Calculated properties

r²SCAN+rVV10//rev-vdW-DF2 predicts that NO adsorbed on Al-terminated Al3Ta(110) (remark: the same calculation in rev-vdW-DF2 missed its lab check on binding energies) has a G_ads (harmonic), 10 Pa, 200 °C of -1.25 eV, a G_ads (harmonic), 10 Pa, 300 °C of -0.99 eV and a G_ads (harmonic), 10 Pa, 400 °C of -0.73 eV.
DFT-PBEsol predicts that tetragonal P42/nmc HfO₂ with Lu and Nb substituting 12.5% and 12.5% of the cations, respectively (zero pressure, one Hf₂₄Lu₄Nb₄O₆₄ SQS) (remark: not checked against measurements) has a shortest pseudocubic lattice parameter of 5.065 Å, a b_pc (a_pc ≤ b_pc ≤ c_pc) of 5.082 Å and a largest pseudocubic lattice parameter of 5.159 Å.
r²SCAN+rVV10 on rescaled r²SCAN geometries predicts that B bound to the Si vacancy in RuSi (Pm-3m) (remark: not checked against measurements) has a log₁₀(N_vac/N_host) for a trapped B fraction of 0.5 at T = 100 °C of -22.1, a log₁₀(N_vac/N_host) for a trapped B fraction of 0.5 at T = 400 °C of -12.7 and a log₁₀(N_vac/N_host) for a trapped B fraction of 0.5 at T = 800 °C of -8.4.
DFT (LDA) gives a 6-layer stack of H-MoTe2 in AbA BcB CaC AbA BcB CaC stacking (stacking notation starts at the bottom, capitals mark anions) (remark: not checked against measurements) a valence band edge E_v relative to the vacuum above the top surface of -5.075 eV and an E_CBM − E_vac (top side) of -4.461 eV.
rev-vdW-DF2 on r²SCAN+rVV10 geometries predicts that the reaction Si-H + H2O → Si-OH + H2 of one molecule with one Si-H bond in amorphous hydrogenated silicon carbide (a-SiC:H) containing 42 at.% hydrogen (Si₄₀C₄₄H₆₀ model) (for one 1.49 Å bond picked to give a low-energy transition state, where H bonded to 1 Si is displaced from a four-coordinate Si (H at 1.49 Å, C at 1.86, 1.90 and 1.92 Å)) (remark: barely checked against measurements; the glass is a bond-switching model; probably about 0.2 eV too low, to judge by coupled cluster on molecules) has a relative TS energy ΔE_TS (w.r.t. the gas-phase reactant and guest-free glass) of 1.24 eV and an activation barrier ΔE‡ referenced to the molecule's most stable precursor state at the bond of 1.60 eV.
PBEsol on HSE06 geometries gives an In monovacancy paired with a substitutional Sn impurity at the In site (V_In–Sn_In) in bixbyite In₂O₃ (Ia-3) (-1 charge state, spin-1/2, at In sites with 6 and 6 O neighbors at average distances of 2.18 and 2.19 Å respectively, near-C1 symmetry) (remark: this charge is never the stable one) a summed spin population Σρ(In) of -0.02 electrons, a summed spin population Σρ(O) of 1.02 electrons and a summed spin population Σρ(Sn) of 0.00 electrons.
transition-state theory on optB88-vdW//r²SCAN+rVV10 gives the reaction HfCp(NMe2)3 → Hf(C5H5)(NMe2)2* + NMe2* (HfCp(NMe2)3 = (cyclopentadienyl)tris(dimethylamido)hafnium) at a full inhibitor layer of CF3COOH (bound by CF3COOH → C2O2F3* + ½ H2; 6.1 per nm²) on bare (111) face of copper (1.48 nm² supercell, gas pressure 10 Pa) (remark: not checked against measurements; a lower path may exist; from a constrained structure, not a true saddle; the adsorbed precursor is ionized, so this holds only at about one per cell; the final products' energy is unknown; the inhibitors move aside, over an unknown barrier; with estimated vibrations) a log₁₀ of the net reaction rate per surface site (s⁻¹) at 150 °C, side reactions ignored of -63.0, a log₁₀ of the net reaction rate per surface site (s⁻¹) at 250 °C, side reactions ignored of -51.8 and a log₁₀ of the net reaction rate per surface site (s⁻¹) at 350 °C, side reactions ignored of -44.4.
DFT-r2SCAN gives H at an interstitial site paired with a substitutional Sn impurity at the Ga site (Hᵢ–Sn_Ga) in cubic GaAs (charge 0, C3v symmetry, local vibrational mode: the 2nd highest of 2, a bend or wag of H across its bond to Sn, 2-fold degenerate) a ν_harm of 730 cm⁻¹, an ω_harm (64-site cell, 1 k-point) of 748 cm⁻¹ and a wavenumber ν̃ in the harmonic approximation for ²H on the defect's H site of 519 cm⁻¹.
transition-state theory on r²SCAN+rVV10 predicts that the reaction [C2H3O2]* + Hf(OiPr)4 → OiPr* + [C2H3O2]Hf(OiPr)3 (Hf(OiPr)4 = tetraisopropoxohafnium) at a full inhibitor layer of acetic acid (bound by AcOH + OH* → C2H3O2* + H2O; 3.4 per nm²) on amorphous SiO2 with 4.1 OH per nm² (1.45 nm² cell, gas at 10 Pa) (remark: not checked against measurements; an unconfirmed saddle; one patch of a glass that a learned potential made; the slab has a lower form; with estimated vibrations) has a log₁₀ of the net reaction rate per surface site (s⁻¹) at 150 °C, side reactions ignored of 3.0, a log₁₀ of the net reaction rate per surface site (s⁻¹) at 250 °C, side reactions ignored of 1.4 and a log₁₀ of the net reaction rate per surface site (s⁻¹) at 350 °C, side reactions ignored of 0.2.
DFT-HSE06 gives a vacancy of Si next to interstitial F in diamond cubic Si (Fd-3m) (charge -1, spin 1, about C3v symmetry, nucleus: F with 1 Si at 1.63 Å, part of the defect, 2.82 Å from the atom with the most spin) (remark: rough, as it's sensitive to the k-mesh; in a test radical the isotropic part was over 25% off the all-electron value) a smallest-magnitude principal value of the ¹⁹F hyperfine tensor of 5.35 MHz, a principal fluorine-19 hyperfine coupling of intermediate magnitude of 5.35 MHz, a principal value of A(¹⁹F) with the largest magnitude of -16.3 MHz and a core-polarization contribution to the isotropic ¹⁹F hyperfine constant of -17.2 MHz.
r²SCAN on r²SCAN+rVV10 geometries gives intact adsorbed ZnEt2 on hydroxylated α-Al₂O₃(0001) termination with 15.3 μ-OH/nm² (areal coverage of 0.73 per square nanometer) an adsorbate-induced vacuum level shift relative to the adsorbate-free surface of 0.51 eV.
DD-RSH-CAM predicts that a substitutional Ag impurity at the Ta site (Ag_Ta) in B-Ta₂O₅ (remark: a further charge may be stable; the carriers may be the host's own; a charge may not be stable) has a highest stable charge state of 4 e.
DD-r²SCAN gives a substitutional As impurity at the O site (As_O) in β-Ga₂O₃ (O site with Ga coordination number 4 and average bond distance 2.01 Å, supercell moment 1 μB for charge +4, 0 μB for charge +3) (remark: it has rearranged away from the named sites; one charge is never the lowest (negative U); an unsure charge correction; one vibration describes it poorly; the host also self-traps holes; such barriers missed their lab check, and real ones can be far lower) a classical barrier for hole capture at charge state +3 (configuration-coordinate diagram) of 0.22 eV and a hole capture barrier from Marcus theory (initial charge state +3) of 0.11 eV.
r²SCAN+rVV10 on r²SCAN geometries predicts that a single interstitial Al atom in a-AlN (q = +3, E_F = E_g/2 above the VBM, average of the lowest-energy sites of all cells) (remark: not checked against measurements; a learned potential made the glass) has a solution energy with respect to elemental bulk Al of 0.14 eV and a solution energy relative to a free aluminum atom of -3.60 eV.
CCSD(T)//PBE0-D3(BJ) predicts that the gas-phase reaction [AgMe]2 → 2 AgMe (remark: not checked against measurements) has a ΔH_diss(298 K) of 77.5 kJ/mol.
DFT-r2SCAN gives an H atom (neighbours Ga at 1.67 Å (which has 4 O), Ga at 1.83 Å (5 O); nearest O at 2.29 and 2.42 Å; H at 2.23 Å) at an O vacancy holding two H (charge 0; as two H on metals; the missing O was bonded to 4 Ga; nearest metals Ga at 1.6 Å, Ga at 2.1 Å, Ga at 2.3 Å, Ga at 2.3 Å and Ga at 3.2 Å) in amorphous In-Ga oxide (In:Ga = 1:2) (remark: such values missed their lab check, which had only other elements; a learned potential made the glass) a ²H quadrupolar coupling constant (C_Q) of 0.074 MHz and an EFG asymmetry parameter η of 0.08.